Computed values

* non-crystalline As–Sb–Se (50 at.% As, 20 at.% Sb and 30 at.% Se): r²SCAN with HSE06's shift (remark: a learned potential made the glass) index of refraction at 1550 nm 3.857
* non-crystalline Ge₀.₂₄As₀.₄₆Se₀.₃: r²SCAN with HSE06's shift (remark: a learned potential made the glass) index of refraction at 1550 nm 3.449